Simulation summary

* baddeleyite (zirconia), substitutional Ga on the Zr site paired with the F interstitial (Ga_{Zr}–F_{i}), charge -1, spin 1/2, about C1 symmetry, nucleus: Zr with 7 O at 2.09 to 2.29 Å and 1 F at 2.15 Å, 2.22 Å from the atom with the most spin: r²SCAN on HSE06 geometries (remark: this charge is never the stable one; the isotropic part is numerically unsure by about 3 MHz; the isotropic part lacks core polarization; in a test radical the isotropic part was over 25% off the all-electron value) ⁹¹Zr isotropic hyperfine coupling constant 11.1 MHz
* HfZrO4 [Pc], F on O's site next to Ti on Hf's site, polar orthorhombic phase, Hf and Zr in alternate (001) planes, charge 0, spin 1/2, on the O site with 2 Hf and 1 Zr at a mean 2.11 Å, about C1 symmetry, nucleus: Zr with 7 O at 2.04 to 2.25 Å, 3.35 Å from the atom with the most spin: PBEsol on HSE06 geometries (remark: hardly checked against measurements for such a metal; the isotropic part is numerically unsure by about 3 MHz; the isotropic part lacks core polarization) ⁹¹Zr isotropic hyperfine coupling constant -8.30 MHz